Calculated properties

LDA predicts that Rb4CrS4 [P-43m] has a conduction-band effective mass of 1.27 m_e.

Stillinger-Weber (force field) gives Hg2Zn3S4Se [Imm2] a V/N of 22 Å³ per atom.

MS2 gives ZrW2N3 [Immm] (remark: doubtful: it includes the strain energy of another functional's geometry) a ΔE_f of -0.5 eV atom⁻¹.

SCAN gives MnFePtNi [Pmmm] (+3% biaxial strain in the (010) plane) (remark: not the ground state) a calculated bandgap energy of 0.0 eV.